First-principles data

Formula, Case, Method, Remark, Energy of the pre-reaction complex relative to the gas-phase molecule and the bare glass [eV]
a-HfSiO₄, "reaction Si-O + CH3OH → Si-OCH3 + H-O of one molecule with one Si-O bond, attack on Si with 4 O ligands, at one bond of length 1.62 Å selected for a low TS, leaving O attached to 1 Si and 2 Hf at 93° and 171° relative to the bond", rev-vdW-DF2 on r2SCAN+rVV10 geometries, not checked against measurements; a learned potential made the glass; other bonds change too; the search is unsure in glasses with a metal, -0.36
a-As₂Se₃, "reaction Se-Se + H2 → Se-H + H-Se of one molecule with one Se-Se bond, typical homopolar bond of 2.37 Å, target Se with 1 Se and 1 As neighbours, departing Se with 1 Se and 1 As neighbours, making 101° with the bond", PBE0-D3(BJ) on r2SCAN+rVV10 geometries, not checked against measurements; a learned potential made the glass, 0.00
densified amorphous SiO2, "reaction Si-O + HCl → Si-Cl + H-O of one molecule with one Si-O bond, at one 1.65 Å bond picked for a low transition state, with the attacked Si bonded to 4 O, and the leaving O to 2 Si at an angle of 116° to the bond", PBE0-D3(BJ) on r2SCAN+rVV10 geometries, not checked against measurements; the glass is a bond-switching model, -0.39
hydrogenated a-SiC containing 42 atom % H (Si₄₀C₄₄H₆₀ supercell), "reaction Si-H + HBr → Si-Br + H2 of one molecule with one Si-H bond, one site selected as typical, initial bond length 1.49 Å, attacked Si linked to 2 H and 2 C, leaving-group H to 1 Si", rev-vdW-DF2 on r2SCAN+rVV10 geometries, not checked against measurements; the glass is a bond-switching model, 0.43
amorphous TeO2, "reaction Te-O + NH3 → Te-NH2 + H-O of one molecule with one Te-O bond, at one 1.84 Å bond picked for a low transition state, with the attacked Te bonded to 4 O, and the leaving O to 1 Te", PBE0-D3(BJ) on r2SCAN+rVV10 geometries, not checked against measurements; a learned potential made the glass, 0.00
a-GeS₂, "reaction Ge-S + NH3 → Ge-NH2 + H-S of one molecule with one Ge-S bond, attack at the Ge of one GeS2 unit, 2.42 Å bond picked for low final-state energy, leaving S shared by 2 Ge with a bridging angle of 89°", r2SCAN+rVV10, not checked against measurements; a learned potential made the glass; includes a lasting rearrangement of the glass, -0.59
Si₃₆O₇₅H₆ model of amorphous SiO₂ with a 1:6 OH-to-Si ratio, "reaction Si-OH + HBr → Si-Br + H2O of one molecule with one Si-OH bond, single site chosen for a low-energy product: bond length 1.62 Å, Si under attack bound to 4 O, departing O bound to 1 H and 1 Si with a bond angle of 118°", r2SCAN on r2SCAN+rVV10 geometries, not checked against measurements; the glass is a bond-switching model, -0.26
amorphous La2Si2O7, "reaction La-O + H2S → La-SH + H-O of one molecule with one La-O bond, at one 2.43 Å bond picked as typical, with the attacked La bonded to 6 O, and the leaving O to 1 Si and 2 La at angles of 116° and 136° to the bond", r2SCAN+rVV10, not checked against measurements; a learned potential made the glass; other bonds change too; the search is unsure in glasses with a metal, 0.74
a-GeO₂, "reaction Ge-O + NH3 → Ge-NH2 + H-O of one molecule with one Ge-O bond, attack at the Ge of one GeO4 unit, 1.76 Å bond picked for low final-state energy, leaving O shared by 2 Ge with a bridging angle of 142°", rev-vdW-DF2 on r2SCAN+rVV10 geometries, not checked against measurements; a learned potential made the glass, -0.70
organosilicate glass (SiCOH) with CH2 as a quarter of its bridges (modelled as Si32C16O48H32), "reaction Si-C + H2S → Si-SH + H-C of one molecule with one Si-C bond, at one 1.84 Å bond picked as typical, with the attacked Si bonded to 3 O and 1 C, and the leaving C to 2 H and 2 Si at angles of 110°, 110° and 110° to the bond", r2SCAN+rVV10, not checked against measurements; the glass is a bond-switching model, -0.48
a-CaMgSi₂O₆, "reaction Ca-O + H2 → Ca-H + H-O of one molecule with one Ca-O bond, at one 2.24 Å bond picked for a low transition state, with the attacked Ca bonded to 5 O, and the leaving O to 1 Si, 1 Mg and 1 Ca at angles of 99° and 107° to the bond", rev-vdW-DF2 on r2SCAN+rVV10 geometries, not checked against measurements; a learned potential made the glass; other bonds change too; the search is unsure in glasses with a metal, 0.07
amorphous Zr2Al2O7, "reaction Al-O + H2 → Al-H + H-O of one molecule with one Al-O bond, at one 1.81 Å bond picked for a low product, with the attacked Al bonded to 5 O, and the leaving O to 2 Al and 1 Zr at angles of 104° and 136° to the bond", rev-vdW-DF2 on r2SCAN+rVV10 geometries, not checked against measurements; a learned potential made the glass; the search is unsure in glasses with a metal, 1.02
a-SnO₂, "reaction Sn-O + NH3 → Sn-NH2 + H-O of one molecule with one Sn-O bond, attack at the Sn of one SnO6 unit, 2.04 Å bond picked for low final-state energy, leaving O shared by 2 Sn with a bridging angle of 141°", rev-vdW-DF2 on r2SCAN+rVV10 geometries, not checked against measurements; a learned potential made the glass; other bonds change too; the search is unsure in glasses with a metal, 0.54
borosilicate glass with four B to 15 Si (modelled as Si30B8O72), "reaction Si-O + HCl → Si-Cl + H-O of one molecule with one Si-O bond, at one 1.62 Å bond picked as typical, with the attacked Si bonded to 4 O, and the leaving O to 2 Si at an angle of 151° to the bond", r2SCAN+rVV10, not checked against measurements; the glass is a bond-switching model, -0.45
amorphous Si4O5N2, "reaction Si-N + HBr → Si-Br + H-N of one molecule with one Si-N bond, at one 1.73 Å bond picked as typical, with the attacked Si bonded to 2 O and 2 N, and the leaving N to 3 Si at angles of 107° and 129° to the bond", r2SCAN on r2SCAN+rVV10 geometries, not checked against measurements; a learned potential made the glass, -0.10
a-ZrO₂, "reaction Zr-O + CH3OH → Zr-OCH3 + H-O of one molecule with one Zr-O bond, d(Zr–O) = 2.18 Å, bond selected for a low-lying product, attacked Zr 6-fold coordinated by O, leaving O 4-fold coordinated by Zr, angles 100°, 103°, 106° to the bond", r2SCAN+rVV10, not checked against measurements; a learned potential made the glass; other bonds change too; the search is unsure in glasses with a metal, 0.26
a-LaAlO₃, "reaction La-O + H2 → La-H + H-O of one molecule with one La-O bond, at one 2.79 Å bond chosen for a low-lying TS, where the attacked La has 6 O neighbors and the leaving O has 4 La, at 87°, 127° and 130° to the bond", PBE0-D3(BJ) on r2SCAN+rVV10 geometries, not checked against measurements; a learned potential made the glass; the search is unsure in glasses with a metal, -0.08